DFT results

With DFT (r2SCAN), we obtain for the (001) surface plane of orthorhombic NbNi4 (Imma) (no spin) an E_surf of 2.5 J m⁻².
Calculations on the (01-1) surface plane of triclinic Ag8CoF28Sc4Zn3 (P-1) with DFT (r2SCAN) (remark: may be polar) yield an E_surf of 0.6 J m⁻².
With DFT (r2SCAN), we obtain for the (130) surface of MnCoAl5 (Cmcm) an E_surf of 1.5 J m⁻².
Calculations on the (10-11) surface plane of trigonal Mg2OsSc3 (P-3m1) with DFT (r2SCAN) yield an E_surf of 1.2 J m⁻².
With DFT (r2SCAN), we obtain for the (112) surface plane of tetragonal Cu2GeMgTe4 (I-42m) (remark: may be polar) an E_surf of 0.4 J m⁻².
Calculations on the (110) surface plane of tetragonal Au2BaZn2 (I4/mmm) with r2SCAN+rVV10 yield an E_surf of 0.9 J m⁻².
With DFT (r2SCAN), we obtain for the (201) surface plane of cubic Nb6SbTa (Pm-3) an E_surf of 2.4 J m⁻².
Calculations on the (013) surface plane of orthorhombic CuK2NbSe4 (Fddd) with r2SCAN+rVV10 yield an E_surf of 0.3 J m⁻².